{"compound": "Cs2Zr9C6Bi2Te2", "space_group": "R-3", "method": "r2SCAN", "density [g/cm³]": 6.46, "energy above competing phases [meV/atom]": 68, "cohesive energy [eV/atom]": 6.02, "states at Fermi level [per eV per atom]": 0.31}
{"compound": "TiNi12Zn3", "space_group": "Im-3m", "system": "(211) surface", "method": "r2SCAN", "surface energy [J/m2]": 2.4}
{"compound": "CuMg12Zn2MoTe16", "space_group": "I-42m", "method": "r2SCAN+rVV10", "volume [Å³/atom]": 32}
{"compound": "CsRbPbS3", "space_group": "P-1", "system": "(01-1) surface", "method": "r2SCAN", "surface energy [J/m2]": 0.1}
{"compound": "KBa3InAs2Te2", "space_group": "P2/m", "system": "neutral vacant Te site (Va_Te)", "method": "r2SCAN+rVV10", "change of the net moment by a vacancy [μB]": 0.95}
{"compound": "Mg4Ag11Be", "space_group": "Amm2", "method": "r2SCAN", "shear modulus [GPa]": 22, "Young's modulus [GPa]": 61}
{"compound": "AgRhO3", "space_group": "P-1", "method": "r2SCANh", "remark": "the magnetic order is undecided", "largest atomic moment [μB]": 0.66, "magnetisation [T]": 0.00}
{"compound": "neptunium diboride", "space_group": "P6/mmm", "method": "r2SCAN", "density [g/cm³]": 12.37, "energy above competing phases [meV/atom]": -52, "cohesive energy [eV/atom]": 6.13, "states at Fermi level [per eV per atom]": 0.59, "lab value": "density = 12.47 g/cm³ (hexagonal, theoretical density)"}
{"compound": "CsHg4", "space_group": "I4/mmm", "method": "r2SCAN+rVV10", "density [g/cm³]": 9.75, "energy above competing phases [meV/atom]": 10, "cohesive energy [eV/atom]": 0.98, "states at Fermi level [per eV per atom]": 0.45}
{"compound": "Sr6LaPd17", "space_group": "R3m", "method": "r2SCAN", "density [g/cm³]": 8.66, "energy above competing phases [meV/atom]": 13, "cohesive energy [eV/atom]": 4.15, "states at Fermi level [per eV per atom]": 0.42}
{"compound": "Fe2TaSi", "space_group": "Fm-3m", "method": "r2SCAN", "density [g/cm³]": 10.76, "energy above competing phases [meV/atom]": 105, "cohesive energy [eV/atom]": 5.77, "states at Fermi level [per eV per atom]": 0.26}
{"compound": "RbHgI3", "space_group": "P4/mmm", "method": "r2SCAN", "electronic permittivity by r2SCAN": 5.61}
{"compound": "Y3ZrPt12", "space_group": "P4/mmm", "method": "r2SCAN", "net magnetic moment [μB/atom]": 0.0}
{"compound": "Sc5Os4In", "space_group": "P4/m", "system": "(100) surface", "method": "r2SCAN", "work function [eV]": 3.7}
{"compound": "double perovskite Ba2DyTaO6", "space_group": "I4/m", "method": "DD-RSH-CAM", "remark": "4f levels left out", "calculated excess of the least direct gap over the band gap by DD-RSH-CAM [eV]": 0.00}
{"compound": "ThCr2Si2-type ScCo2Si2", "method": "r2SCAN", "volume [Å³/atom]": 13}
{"compound": "CuMg31Ti7NbN32", "space_group": "P1", "method": "r2SCANh", "formation energy [eV/atom]": -1.1}
{"compound": "CdZn3O4", "space_group": "P3m1", "method": "the study of doping limits (r2SCAN, against HSE06's band edges)", "n-type doping limit below the conduction-band bottom [eV]": -1.76, "p-type doping limit above the valence-band top [eV]": 0.33, "lower doping limit [eV]": -1.76}
{"compound": "Ba9As2Se6", "space_group": "Pnnm", "method": "r2SCAN", "formation energy [eV/atom]": -2.1}
{"compound": "PdTi7Si16O46(O2)", "space_group": "P2", "method": "r2SCANh", "volume [Å³/atom]": 12}
{"compound": "Fe7N2", "space_group": "C222_1", "system": "(100) surface", "method": "r2SCAN", "work function [eV]": 4.2}
{"compound": "GeAsS3F", "space_group": "C2/m", "method": "HSE06+D3", "calculated band gap with spin-orbit coupling [eV]": 2.89}
{"compound": "LaRu2Si", "space_group": "I4_1/amd", "method": "r2SCAN+rVV10", "volume [Å³/atom]": 19}
{"compound": "lithium peroxide", "space_group": "P-62m", "method": "r2SCAN", "formation energy [eV/atom]": -1.5, "lab value": "Li2O2 (P63/mmc): formation enthalpy = -151.2 kcal/mol, or -1.639 eV/atom (298 K)"}